Computed values

crystal	space group	theory	remark	result
CsBe4(BO3)3	Pnma, no. 62	r2SCAN	-	root-mean-square displacement of Cs along one axis at 0 K 0.045 angstrom; root-mean-square displacement of Be along one axis at 0 K 0.058 angstrom; root-mean-square displacement of B along one axis at 0 K 0.051 angstrom; root-mean-square displacement of O along one axis at 0 K 0.055 angstrom
CoSb2-type rhodium diphosphide	-	r²SCAN + SOC	The undoped crystal's own electrons and holes change the coefficient by 10 μV/K or more up to 10¹⁹ per cm³ at 600 K and up to 10¹⁹ at 900 K, and the second set's often at heavier doping and lower temperature too. Those values hang on the gap, and on giving electrons and holes the same relaxation time. r2SCAN usually makes a gap too narrow. HSE06 gives these bands a gap of 0.81 eV	n_i(300 K) 7.8e+15 cm⁻³; n_i(600 K) 2e+18 cm⁻³; n_i(900 K) 1.7e+19 cm⁻³